* LaRhP (I4_1md): DFT-r2SCAN E_form -1.40 eV/atom
* In3YSb2Te6 (Cm): rMS-RPBEl (remark: doubtful: it includes the strain energy of another functional's geometry) E_form -0.41 eV/atom